DFT results

* AlTi [P4/mmm, No. 123], H bound to the Ti vacancy, H next to 3 Ti and 2 Al, including the vacancy's formation, H taken from H2 gas, removed Ti referred to the pure element: PBEsol on rescaled r2SCAN geometries (remark: not checked against measurements; run without spin, though r2SCAN would give the crystal moments) heat of solution without zero-point correction 1.50 eV, heat of solution with the ZPE correction calculated in r2SCAN 1.54 eV
* amorphous sp²-bonded BN, one Ne atom, at one cell's lowest site, centred 2.86 Å from the nearest atom of the undisturbed glass, closest contact Ne to N 2.90 Å: r2SCAN on r2SCAN+rVV10 geometries (remark: not checked against measurements; the glass is a bond-switching model) solution energy E_sol (gas-phase reference, negative = bound) 0.00 eV
* one extra Ga atom in organosilicate glass (SiCOH) with a 1:1 methyl:Si ratio, charge +2, Fermi level at mid-gap, mean over cells' lowest sites: HSE06 on r2SCAN geometries (remark: not checked against measurements; the glass is a bond-switching model) E_sol (ref. free Ga atom) 2.23 eV
* an extra Sn atom in amorphous WN, relaxed from the largest voids, mean over sites: PBEsol on r2SCAN geometries (remark: not checked against measurements; a learned potential made the glass; the glass settled further at some sites) solution energy with bulk tin as the reference state 1.57 eV
* amorphous phase of Al2O3, one H2 molecule, at one cell's lowest site, centred 2.5 Å from the nearest atom of the undisturbed glass, closest contact H to O 2.28 Å: rev-vdW-DF2 on r2SCAN+rVV10 geometries (remark: not checked against measurements; a learned potential made the glass) solution energy E_sol (gas-phase reference, negative = bound) 0.21 eV
* In atom dissolved interstitially in amorphous Ta2O5, charge +1, Fermi level at mid-gap, mean over cells' lowest sites: r2SCAN+rVV10 on r2SCAN geometries (remark: not checked against measurements; a learned potential made the glass) solution energy with bulk indium as the reference state -0.76 eV, E_sol (ref. free In atom) -3.40 eV
* TiN [Fm-3m, No. 225], Ta incorporated on the Ti sublattice, rich limits set by the pure elements or spontaneous vacancies, ignoring other compounds: optB86b-vdW on r2SCAN geometries (remark: not checked against measurements) Ta impurity formation energy in the Ti-rich limit, referenced to bulk Ta 0.61 eV, Ta impurity formation energy in the N-rich limit, referenced to bulk Ta -1.91 eV
* Co interstitial in carbon-doped oxide (SiCOH) with CH3:Si = 2:3, charge +2, Fermi level at mid-gap, mean over cells' lowest sites: PBEsol on r2SCAN geometries (remark: not checked against measurements; the glass is a bond-switching model) solution energy with bulk cobalt as the reference state 5.49 eV, E_sol (ref. free Co atom) -0.33 eV
* added Ca atom in a-SiBCN (8% H), charge +2, Fermi level at mid-gap, mean over cells' lowest sites: r2SCAN+rVV10 on r2SCAN geometries (remark: not checked against measurements; the glass is a bond-switching model; the guest binds to a flaw of the glass in some cells; the glass settled further in some cells) solution energy with bulk calcium as the reference state -1.80 eV, E_sol (ref. free Ca atom) -4.04 eV
* amorphous SiOCN with 11 at.% H (Si40O40N18C10H14 model), one Ar atom, at one cell's lowest site, centred 2.72 Å from the nearest atom of the undisturbed glass, closest contact Ar to H 2.73 Å: r2SCAN+rVV10 (remark: not checked against measurements; the glass is a bond-switching model) solution energy E_sol (gas-phase reference, negative = bound) -0.27 eV, vibrational zero-point contribution to the solution energy E_sol 0.01 eV
* Ru atom dissolved interstitially in amorphous Ta3N5, charge 0, mean over cells' lowest sites: DFT-r2SCAN (remark: not checked against measurements; a learned potential made the glass; charge or spin leaves the guest in some cells; the glass settled further in some cells) solution energy with bulk ruthenium as the reference state 0.59 eV, E_sol (ref. free Ru atom) -5.68 eV
* amorphous SiBCN with 8% H (modelled as Si28B24N54C8H10), one CO2 molecule, at one cell's lowest site, centred 2.78 Å from the nearest atom of the undisturbed glass, closest contact O to H 2.41 Å: r2SCAN+rVV10 (remark: not checked against measurements; the glass is a bond-switching model; for the intact gas, which may also react with the glass) solution energy E_sol (gas-phase reference, negative = bound) -0.56 eV, vibrational zero-point contribution to the solution energy E_sol 0.01 eV
* ScAl3 [Pm-3m, No. 221], Cr incorporated on the Al sublattice, rich limits set by the pure elements or spontaneous vacancies, ignoring other compounds: RPBE on r2SCAN geometries (remark: not checked against measurements) Cr impurity formation energy in the Al-rich limit, referenced to bulk Cr 0.83 eV, Cr impurity formation energy in the Sc-rich limit, referenced to bulk Cr 0.25 eV
* Ta4N5 [I4/m, No. 87], Al incorporated on the N sublattice, the lowest of the inequivalent sites, rich limits set by the pure elements or spontaneous vacancies, ignoring other compounds: DFT-r2SCAN (remark: not checked against measurements) Al impurity formation energy in the Ta-rich limit, referenced to bulk Al 0.79 eV, Al impurity formation energy in the N-rich limit, referenced to bulk Al 2.36 eV
* amorphous SiO2 of ordinary density, built by bond switching, one Ne atom, at one cell's lowest site, centred 2.83 Å from the nearest atom of the undisturbed glass, closest contact Ne to O 2.85 Å: r2SCAN+rVV10 (remark: not checked against measurements; the glass is a bond-switching model) solution energy E_sol (gas-phase reference, negative = bound) -0.15 eV, vibrational zero-point contribution to the solution energy E_sol 0.01 eV
* ZrN [Fm-3m, No. 225], Ti incorporated on the Zr sublattice: DFT-r2SCAN (remark: not checked against measurements) dissolution energy of Ti with elemental bulk Ti and Zr as reference states 0.40 eV
* Ti5Si3 [P6_3/mcm, No. 193], Ni incorporated on the Si sublattice: RPBE on r2SCAN geometries (remark: not checked against measurements; a lower electronic state may exist) dissolution energy of Ni with elemental bulk Ni and Si as reference states 1.56 eV
* TiSi2 [Fddd, No. 70], In incorporated on the Si sublattice, rich limits set by the pure elements or spontaneous vacancies, ignoring other compounds: DFT-r2SCAN (remark: not checked against measurements) In impurity formation energy in the Ti-rich limit, referenced to bulk In 0.97 eV, In impurity formation energy in the Si-rich limit, referenced to bulk In 1.76 eV
* amorphous Si44N62H26 (a model of SiN:H at 20 at.% H concentration), one CH4 molecule, at one cell's lowest site, centred 2.09 Å from the nearest atom of the undisturbed glass, closest contact H to H 1.94 Å: PBE0-D3(BJ) on r2SCAN+rVV10 geometries (remark: not checked against measurements; the glass is a bond-switching model) solution energy E_sol (gas-phase reference, negative = bound) 0.27 eV
* TiB2 [P6/mmm, No. 191], Co incorporated on the B sublattice: optB86b-vdW on r2SCAN geometries (remark: not checked against measurements; may not be converged with the cell's size) dissolution energy of Co with elemental bulk Co and B as reference states 3.71 eV
* Cu atom dissolved interstitially in amorphous SrTiO3, charge +2, Fermi level at mid-gap, mean over cells' lowest sites: PBEsol on r2SCAN geometries (remark: not checked against measurements; a learned potential made the glass) solution energy with bulk copper as the reference state 1.16 eV, E_sol (ref. free Cu atom) -2.91 eV
* organosilicate glass (SiCOH) with two methyl groups to three Si (modelled as Si27C18O45H54), one CO2 molecule, at one cell's lowest site, centred 2.53 Å from the nearest atom of the undisturbed glass, closest contact O to H 2.45 Å: r2SCAN+rVV10 (remark: not checked against measurements; the glass is a bond-switching model) solution energy E_sol (gas-phase reference, negative = bound) -0.40 eV, vibrational zero-point contribution to the solution energy E_sol 0.03 eV
* hydrogenated amorphous carbon (a-C:H, 36 at.% H, C96H54 cell), one CO2 molecule, at one cell's lowest site, centred 2.25 Å from the nearest atom of the undisturbed glass, closest contact O to H 2.31 Å: PBE0-D3(BJ) on r2SCAN+rVV10 geometries (remark: not checked against measurements; the glass is a bond-switching model; for the intact gas, which may also react with the glass) solution energy E_sol (gas-phase reference, negative = bound) -0.17 eV
* MoSi2 [I4/mmm], Ru on Mo's site, rich limits set by the pure elements or spontaneous vacancies, ignoring other compounds: PBEsol on r2SCAN geometries (remark: not checked against measurements; may not be converged with the cell's size) Ru impurity formation energy in the Mo-rich limit, referenced to bulk Ru 0.55 eV, Ru impurity formation energy in the Si-rich limit, referenced to bulk Ru -1.25 eV
* single In impurity atom in a bond-switched amorphous SiO2 network at ordinary density, charge 0, mean over cells' lowest sites: DD-PBE0 on r2SCAN geometries (remark: not checked against measurements; the glass is a bond-switching model) E_sol (ref. free In atom) 0.04 eV
* an extra Cu atom in amorphous Ru50Ta50, relaxed from the largest voids, mean over sites: DFT-r2SCAN (remark: not checked against measurements; a learned potential made the glass) solution energy with bulk copper as the reference state 0.39 eV, dissolution energy at the saddle point of the lowest-barrier hop, relative to bulk Cu 1.55 eV
* Au atom dissolved interstitially in amorphous Ta50N32O18, relaxed from the largest voids, mean over sites: PBEsol on r2SCAN geometries (remark: not checked against measurements; a learned potential made the glass) solution energy with bulk gold as the reference state 0.74 eV
* an extra Ga atom in phosphosilicate glass with one P to eight Si, charge +2, Fermi level at mid-gap, mean over cells' lowest sites: HSE06 on r2SCAN geometries (remark: not checked against measurements; the glass is a bond-switching model) E_sol (ref. free Ga atom) -0.03 eV
* an extra Cu atom in amorphous LaAlO3, charge -1, Fermi level at mid-gap, mean over cells' lowest sites: DD-PBE0 on r2SCAN geometries (remark: not checked against measurements; a learned potential made the glass) E_sol (ref. free Cu atom) 0.52 eV
* Al2Cu [I4/mcm, No. 140], Pt incorporated on the Cu sublattice: DFT-r2SCAN (remark: not checked against measurements) dissolution energy of Pt with elemental bulk Pt and Cu as reference states -1.77 eV
* Cu [Fm-3m, No. 225], B interstitial defect, most stable site, B next to 6 Cu, B taken from α-rhombohedral B: DFT-r2SCAN (remark: this method missed its lab check on heats of solution) heat of solution without zero-point correction 1.69 eV
* hydrogenated amorphous Si network (H12Si108) in which 10% of the atoms are H, one CO2 molecule, at one cell's lowest site, centred 2.8 Å from the nearest atom of the undisturbed glass, closest contact O to Si 2.87 Å: r2SCAN on r2SCAN+rVV10 geometries (remark: not checked against measurements; a learned potential made the glass; for the intact gas, which may also react with the glass) solution energy E_sol (gas-phase reference, negative = bound) 0.93 eV